cubic ordered Hf0.5Zr0.5Al2 in No. 216, neutral vacancy on the Zr sublattice (V_Zr), relative to the pure elements, supercell of 24 atoms by r²SCAN => energy of formation 3.26 eV
inverse Heusler Fe2CoGe, Si incorporated on the Ge sublattice (Si_Ge), site fraction 1/8 by GGA-PBEsol => density of states N(E) averaged over approximately E_F ± 0.4 eV 0.625 states/eV per atom, near-E_F spin polarization 0.08 %, net μ_spin per cell 39.84 Bohr magnetons, largest single-site spin moment (m_max) 2.701 Bohr magnetons
monoclinic CdHg2S3 (cadmium mercury sulfide) in No. 9, (010) surface plane, thickness t = 6.2 Å by PBEsol+D3(BJ) (remark: doubtful: it includes the strain energy of another functional's geometry) => E_surf 0.64 J m-2
tetragonal Ag7Al intermetallic in No. 139 by PET-OMat-S (machine-learned potential) => elastic stiffness coefficient c44 37.63 GPa, Poisson's ratio (Voigt–Reuss–Hill average) 0.382, longitudinal sound speed in the polycrystalline material 3.619 km/s, polycrystalline transverse sound velocity 1.583 km/s, Debye temperature from elastic constants 205.1 K
tetragonal LiCd2GaSe4 (lithium cadmium gallium selenide) in No. 82, Zn incorporated on the Li sublattice (Zn_Li), site fraction 1/4 by optB88-vdW => calculated widest gap in the density of states around E_F 1.002 eV, calculated E_LUMO − E_HOMO 0.000 eV
PtAg3Zn4 intermetallic, (110)-oriented slab, t ≈ 8 Å, outermost Ag atoms replaced with Au by HSE06 => WF 4.65 eV
monoclinic ordered In0.4Ga0.4Al0.2N (100) surface in No. 5, thickness t = 11.1 Å by HSE06 => calculated minimum vertical band gap 1.419 eV
ilmenite-type MgSnO3 by rigid-ion Morse (force field) => atomic volume 11.5 Å³/atom